strained cells' levels (r²SCAN, without spin-orbit coupling) run on orthorhombic CdInSbTe (Pca21), temperature: 600, bands: hse06, carriers: holes, doping: 19 finished: hole deformation potential = 1.9 eV
r²SCAN+rVV10 run on monoclinic K3SnTe3 (P21/c) finished: net spin moment = 0.00 μB per atom